Simulation summary

WTeO6 in R-3 was studied in DFT-r2SCAN, where its volume per atom equals 12 Å³ per atom.